First-principles data

| Compound | Case | Functional | Remark | Result |
|---|---|---|---|---|
| a-InGaZnO4 cooled at a rate of 3 × 10¹² K/s | In atom (bonded to 5 O at 2.03 to 2.28 Å), pristine structure from quench run 6 | r²SCAN | such values missed their lab check, which had only other elements; a learned potential made the glass | quadrupole coupling C_Q of ¹¹⁵In 59 MHz; field-gradient asymmetry η 0.54 |
| adsorbate-free α-quartz SiO2(0001) terminated by siloxane bridges | etch step (*O)2SiF2 + HF(g) + NH3(g) → (*O)SiF3 + *OH + NH3(g) (HF breaking the Si-O back bond, with NH3 as the proton's relay; once the site has reacted with 2 HF), periodic slab with a lateral area of 1.44 nm² | r2SCAN+rVV10 | the saddle covers only a later part of the step; so low a frequency is only rough | lower bound on the transition state's imaginary frequency 105 cm-1 |